Calculated properties

ωB97X-D3(BJ) run on gaseous Hf(iPr)(NMe2)3, name: tris(dimethylamido)(isopropyl)hafnium finished: Hirshfeld charge on Hf = 0.68 e, Hirshfeld charge on the isopropyl group = -0.23 e, charge per NMe2 ligand (Hirshfeld) = -0.15 e
ωB97X-D3(BJ) run on gaseous Hf(NMe2)3(SMe), name: tris(dimethylamido)(methanethiolato)hafnium finished: Hirshfeld charge on Hf = 0.64 e, algebraically smallest sum of Hirshfeld atomic charges over one N(CH₃)₂ ligand = -0.14 e, highest sum of Hirshfeld atomic charges within one dimethylamido ligand = -0.11 e, Hirshfeld fragment charge of the methylthiolate ligand = -0.24 e